Computed values

monoclinic zirconium(IV) oxide in P21/c, zirconium monovacancy, total magnetic moment 0 μB for q = -2 and 1 μB for q = -3, metastable configuration at q = -3 by HISS (remark: one charge is never the lowest (negative U)) => generalised configuration coordinate offset ΔQ between the -2 and -3 charge states 6.89 amu^½ Å, maximum atomic displacement between charge states -2 and -3 1.23 Å
amorphous In-Zn-O with In:Zn = 2:1, In atom (neighbours O at 2.07, 2.11, 2.13, 2.21, 2.24 and 2.35 Å; nearest metal Zn at 3.06 Å; 2.6 Å from the defect) at interstitial H (charge +1; as a hydroxyl; nearest metals Zn at 2.3 Å, In at 2.6 Å, In at 2.6 Å, Zn at 2.6 Å and In at 2.9 Å) by HSE06 ΔSCF on r²SCAN geometries (remark: not checked against measurements; a learned potential made the glass; without the cell's charged background, about 0.2 eV higher per unit of positive charge) => ΔBE(In 3d) relative to the In mean in the defect-free film -0.24 eV
bare Mo(110), surface Mo atom (bonded to 10 Mo, and to C of the adsorbate; level with the adsorbate-free surface's top heavy atom; one of 3 alike) beside the adsorbed product of the step ZnEt* → Zn* + Et* (earlier: ZnEt2 dissociates at its bond to Et), coverage 0.89 per nm² by r²SCAN ΔSCF on r²SCAN+rVV10 geometries (remark: its lab check passed, but had no case like this; the product may have lower forms) => Fermi-referenced Mo 3d5/2 XPS binding energy calibrated to a single measured peak 227.74 eV, binding energy offset of the molybdenum 3d5/2 photoemission peak from the substrate's own peak -0.16 eV, Mo 3d5/2 CLS in the initial-state approximation, relative to the substrate peak -0.01 eV, final-state contribution to the Mo 3d5/2 core-level shift relative to the substrate peak -0.15 eV
Al at the Σ9 (111)/(-1-15)[1-10] asymmetric tilt grain boundary in fcc Cu, substituting for Cu, 1.0 solute atoms per nm² by r²SCAN + Landauer transport (remark: this method missed its lab check on pure metals' clean boundaries; a lower structure may exist; may not be converged) => excess specific resistance relative to the clean boundary 0.003 fΩ m², specific resistance 0.145 fΩ m², R̄ (incident from (111) grain) 13.6 %, R̄ (incident from (-1-15) grain) 14.5 %, area-normalized Landauer conductance 0.9653 ×10¹⁵ S/m²
wurtzite gallium mononitride, interstitial hydrogen adjacent to substitutional arsenic on the nitrogen site, most stable configuration of each charge state by r2SCAN meta-GGA (remark: not checked against measurements) => relaxation volume (charge state +1, electron reservoir at the VBM) 22.8 Å³, relaxation volume in charge state +1 with the Fermi level at the conduction band minimum 28.5 Å³, strain derivative of the defect formation energy, dE_f/dε, for biaxial tension in the (001) plane, q = +1, E_F at the VBM -534 meV/%, strain sensitivity of the defect formation energy under [100] uniaxial tensile stress, signed minimum over orientations (q = +1, Fermi level at VBM) -197 meV/%, strain coefficient of the formation energy (tension positive) for uniaxial loading along [100] with free lateral relaxation, most positive over orientations, charge +1, Fermi level at E_V -148 meV/%
diamond (carbon), single vacancy, total magnetic moment 0 μB for q = 0 and 1 μB for q = -1, metastable configuration at q = -1 by r2SCAN meta-GGA (remark: the spin is unsure; may be a broken-symmetry spin state; such values missed their lab check) => emission FWHM at 0 K for electron capture in charge state 0 0.20 eV, spectral width of the emission at T = 0 K (h⁺ capture, initial q = -1) 0.23 eV
MoP in P-6m2, free-standing 3.98 nm thick (0001) film, 25 atomic layers, both faces Mo-terminated by r2SCAN meta-GGA (remark: this method missed its lab check on elements' work functions) => electron work function 4.13 eV
HF adsorbed on Pt(111) by optB88-vdW//rev-vdW-DF2 (remark: the same calculation in rev-vdW-DF2 missed its lab check on binding energies) => harmonic Gibbs free energy of adsorption at 10 Pa and 200 °C 0.65 eV, harmonic Gibbs free energy of adsorption at 10 Pa and 300 °C 0.82 eV, harmonic Gibbs free energy of adsorption at 10 Pa and 400 °C 0.98 eV
amorphous In-Ga-Zn oxide (In:Ga:Zn = 4:1:1), In atom (bonded to 6 O; 2.83 Å from the defect) at an O vacancy holding two H (charge +2; as one H on metal and a hydroxyl; the missing O was bonded to 2 In, 1 Ga and 1 Zn; nearest metals In at 1.6 Å, Ga at 2.4 Å, In at 2.5 Å, Zn at 2.8 Å and In at 3.7 Å) by r2SCAN meta-GGA (remark: such values missed their lab check, which had only other elements; a learned potential made the glass) => quadrupole coupling constant C_Q of ¹¹⁵In 178 MHz, EFG asymmetry parameter η 0.80
perovskite SrTiO3 with 1 Sc for Ti and 1 Ta for Ti in 8 formula units, lowest arrangement found, stress-free, space group P1 by DFT (PBEsol) (remark: not checked against measurements; functionals give different space groups) => softest optical mode frequency at Γ (40 atoms per cell, LO-TO splitting not included) 38 cm⁻¹, highest Γ-point optical phonon frequency (40-atom cell, without LO-TO splitting) 849 cm⁻¹
hexagonal elemental ruthenium (Ru) in P63/mmc, (10-10) face, slab thickness 16.4 Å, relaxed 1×1 surface cell, interlayer spacing at the cut 1.56 Å, Ru at a depth of 0.68 Å from the outermost atom by r2SCAN meta-GGA (remark: r2SCAN probably overstates the clean faces' magnetism) => outward relaxation relative to the bulk-terminated position 0.00 Å, magnitude of the lateral shift from the unrelaxed bulk position 0.00 Å, Bader charge -0.04 e, minimum Ru-Ru distance 2.613 Å, local magnetic moment 0.00 Bohr magnetons
aqueous cleavage of the Ga-O bond of Ga(OH)2(H2O)-OZn(OH)(H2O)2 (a cluster model of an oxide of In, Ga, Zn or Sn, such as IGZO or ITO) by water, hydrolysis in pure water, 3 additional explicit water molecules by ωB97M-V/SMD//B3LYP-D4 (remark: this method missed its lab check; the metal has fewer neighbors than in many solids, so may react far more easily than its film; the metal may hold too few waters; ωB97M-V's barriers on metals are below measured ones; forms with a further bridge, which can be much lower, were left out) => activation free energy at 25 °C (largest rise from the reactants or any earlier minimum) 46.1 kJ/mol, base-10 logarithm of the per-bond Eyring rate (s⁻¹) in neat water at 25 °C 4.7